{"formula": "cubic CaSiSe3", "sg": "Pm-3m, cubic", "xc": "HISS", "calculated energy band gap [eV]": 0.00}